{"compound": "VTaO₅", "space_group": "P2₁/c", "system": "neutral tantalum vacancy, Wyckoff position 4e at (0.06, 0.25, 0.36), Ta-rich limit", "method": "DFT-r2SCAN", "defect formation energy (no ionic relaxation) [eV]": 21.08, "ΔM_tot [μB]": 1}
{"compound": "cubic germanium telluride", "system": "(311) facet, terminated by a half layer of Ge, with Te beneath, from the bulk band edges", "method": "r²SCAN+rVV10", "IP [eV]": 4.46}
{"compound": "Nb3B4", "space_group": "Immm", "system": "(101) surface, ending in B over Nb and B", "method": "DFT-r2SCAN", "E_vac − E_F [eV]": 4.26, "experiment": "Nb3B4 (Immm): work function = 3.88 eV (extrapolated to 0 K from linear high-temperature dependence)"}
{"compound": "CuZr₃", "space_group": "P4/mmm", "system": "(100) facet, terminated by 2 Zr, with ZrCu beneath", "method": "DFT-r2SCAN", "E_vac − E_F [eV]": 3.28}
{"compound": "Al4SbAs3", "space_group": "P-43m", "system": "O on Sb's site", "method": "r²SCAN+rVV10 with HSE06 band edges", "full width at half maximum of the emission band at room temperature for hole capture at charge 0 [eV]": 0.38}
{"compound": "HoAl3(BO3)4", "space_group": "R32", "system": "Be on B's site, site 9e at 0.44 0 0.5, in the growth that favours it most", "method": "r²SCAN with HSE06 band edges", "remark": "further charges may be stable", "E_f(q = 0, E_F = E_VBM) [eV]": 2.32, "E_f(q = -1, E_F = E_VBM) [eV]": 4.10}
{"compound": "calcium metaborate tetrahydrate", "space_group": "P1̄", "method": "r²SCAN+rVV10", "exfoliation energy [meV/Å²]": 57.0, "per-atom exfoliation energy [meV per atom]": 70, "E_exf (unrelaxed layer) [meV/Å²]": 71.7, "monolayer ionization energy [eV]": 6.45, "electron affinity of an isolated layer [eV]": 1.32}
{"compound": "RhSbSe4", "space_group": "C2/m", "method": "r²SCAN+rVV10", "calculated single-layer band gap [eV]": 0.89, "calculated minimum direct band gap of the monolayer [eV]": 1.13, "calculated monolayer bandgap with SOC [eV]": 0.89}
{"compound": "ZnMg₃O₄", "space_group": "Pm3̄m", "system": "(310) facet, terminated by a half layer of Mg₂O₂, with MgZnO₂ beneath", "method": "DFT-r2SCAN", "mean E_surf [J m⁻²]": 1.47, "position of filled surface states above the valence band edge [eV]": 0.17, "unoccupied surface-state depth (E_c − E_ss) [eV]": 0.84, "half the trace of the mean surface stress tensor (tensile positive) [N/m]": 2.2}
{"compound": "calcium fluoride", "space_group": "Fm3̄m", "system": "vacancy-oxygen pair (V_Ca–O_F)", "method": "DFT-r2SCAN", "remark": "O_F–v_Ca can rearrange into a lower defect; the host may rearrange around O_F(+1); the host may rearrange around v_Ca(+1); a lower state of v_Ca(+1) may be missing", "association energy for O_F• + V_Ca• -> (O_F–V_Ca)•• (> 0 is attractive) [eV]": 2.56}
{"compound": "tetradymite (Bi₂Te₂S)", "system": "antisite sulfur on the bismuth sublattice, growth conditions giving the lowest defect formation energy", "method": "r²SCAN+rVV10 with HSE06 band edges", "remark": "further charges may be stable", "midgap formation energy [eV]": 1.65}
{"compound": "Al₂CS", "space_group": "P4̄m2", "system": "fluorine on the sulfur site, growth conditions giving the lowest defect formation energy", "method": "r²SCAN with HSE06 band edges", "E_f(q = +1, E_F = E_VBM) [eV]": -0.17, "E_f(q = 0, E_F = E_VBM) [eV]": 0.97}
{"compound": "InCdPS", "space_group": "R3m", "system": "neutral sulfur vacancy, S-rich", "method": "r²SCAN+rVV10", "defect formation energy (no ionic relaxation) [eV]": 3.70, "ΔM_tot [μB]": 0.0}
{"compound": "β-gallium oxide", "system": "zinc-tin pair (Zn_Ga–Sn_Ga)", "method": "PBE0", "association energy for Sn_Ga• + Zn_Ga• -> (Sn_Ga–Zn_Ga)•• (> 0 is attractive) [eV]": -0.29, "association energy for Sn_Ga• + Zn_Ga× -> (Sn_Ga–Zn_Ga)• (> 0 is attractive) [eV]": 0.05, "association energy for Sn_Ga• + Zn_Ga′ -> (Sn_Ga–Zn_Ga)× (> 0 is attractive) [eV]": 0.48}
{"compound": "Pt₂Si₃", "space_group": "P6₃/mmc", "system": "neutral silicon vacancy, Wyckoff 4f, x = 1/3, y = 2/3, z = 0.56, silicon-rich growth", "method": "DFT-r2SCAN", "defect formation energy (no ionic relaxation) [eV]": 1.16, "ΔM_tot [μB]": 0.0}
{"compound": "Ga₄LaSr", "space_group": "P6/mmm", "system": "(101̄0) facet, terminated by a half layer of SrLa, with 2 Ga beneath", "method": "DFT-r2SCAN", "outward relaxation of surface Sr atoms relative to the slab center [Å]": -0.17, "outward relaxation of surface La atoms relative to the slab center [Å]": -0.18}
{"compound": "Ca₃BN₃", "space_group": "P4/mmm", "system": "beryllium on the boron site, growth conditions giving the lowest defect formation energy", "method": "r²SCAN with HSE06 band edges", "midgap formation energy [eV]": -0.12}
{"compound": "Y5Ir2", "space_group": "C2/c", "system": "(110) surface, ending in Y over Ir", "method": "DFT-r2SCAN", "specific surface energy [J m⁻²]": 1.23}
{"compound": "AlGaN (Al content 50%)", "space_group": "P6₃mc", "system": "random solid solution", "method": "DFT-r2SCAN", "atomic volume [Å^3/atom]": 10.9}
{"compound": "Ge₀.₅Pt₀.₅O₂", "space_group": "P4₂/mnm", "system": "random solid solution", "method": "DFT-r2SCAN", "remark": "The cell didn't keep the structure that is given, since the atoms of one kind of site moved 0.14 Å together, so its values are those of a distorted form", "mean Ge–O bond distance in the given structure [Å]": 1.91, "mean Pt–O bond distance in the given structure [Å]": 1.99}
{"compound": "HfSiO4", "space_group": "I41/amd", "system": "Ti on Hf's site next to a vacancy of O", "method": "DFT-HSE06", "remark": "shallow levels aren't counted", "most positive stable net charge [e]": 2}
{"compound": "Cd₂SeS", "space_group": "P3m1", "system": "fluorine on the sulfur site", "method": "DFT-HSE06", "(+/0) thermodynamic transition level above the valence band edge [eV]": 1.71, "(+/0) thermodynamic transition level below the conduction band edge [eV]": 0.02}
{"compound": "TiBi₁₂O₂₀", "space_group": "I23", "system": "aluminum on the titanium site", "method": "r²SCAN with HSE06 band edges", "number of unpaired electrons in the +1 charge state": 0.00, "number of unpaired electrons in the 0 charge state": 1, "number of unpaired electrons in the -1 charge state": 0.00}
{"compound": "LiNbO3-type magnesium titanate", "space_group": "R3c", "system": "aluminum on the magnesium site", "method": "r²SCAN with HSE06 band edges", "remark": "further charges may be stable", "full width at half maximum of the emission band at room temperature for hole capture at charge 0 [eV]": 0.65}
{"compound": "gallium vanadate", "space_group": "C2/m", "system": "native oxygen interstitial, growth conditions giving the lowest defect formation energy", "method": "r²SCAN with HSE06 band edges", "midgap formation energy [eV]": 2.75}
{"compound": "kesterite-type ZnAg₂GeS₄", "system": "zinc vacancy", "method": "r²SCAN with HSE06 band edges", "remark": "further charges may be stable", "number of unpaired electrons in the +2 charge state": 0.00, "number of unpaired electrons in the 0 charge state": 0.00, "number of unpaired electrons in the -1 charge state": 1, "number of unpaired electrons in the -2 charge state": 0.00}
{"compound": "AlLa₃C", "space_group": "Pm3̄m", "system": "(110) facet, terminated by a half layer of La, with LaAlC beneath", "method": "DFT-r2SCAN", "outward relaxation of surface La atoms relative to the slab center [Å]": -0.52}
{"compound": "wurtzite GaN", "space_group": "P63mc", "system": "C on N's site next to a vacancy of Ga", "method": "DFT-HSE06", "remark": "C_N–v_Ga(0) can rearrange into a lower defect; C_N–v_Ga can rearrange into a lower defect", "association energy for C_N× + V_Ga× -> (C_N–V_Ga)× (> 0 is attractive) [eV]": 2.85}
{"compound": "A15 AuTa₃", "system": "(211) facet, Ta-terminated, with TaAu beneath", "method": "DFT-r2SCAN", "E_vac − E_F [eV]": 4.13}
{"compound": "LiMo₃O₁₆P₃", "space_group": "P1̄", "system": "(010) facet, terminated by 2 O (out of 3 O), with O, O (out of 3 O) and 2 P beneath", "method": "r²SCAN+U", "position of filled surface states above the valence band edge [eV]": 0.48, "mean in-plane tensile surface stress [N/m]": 1.0}
{"compound": "CrLaSe₃", "space_group": "Pnma", "system": "(101) facet, Se-terminated, with La beneath, from the bulk band edges", "method": "DFT-HSE06", "IP [eV]": 5.26}
{"compound": "GaMnNi₂", "space_group": "I4/mmm", "system": "(112) facet, GaMnNi2-terminated, with GaMnNi2 beneath", "method": "DFT-r2SCAN", "mean in-plane tensile surface stress [N/m]": 2.8}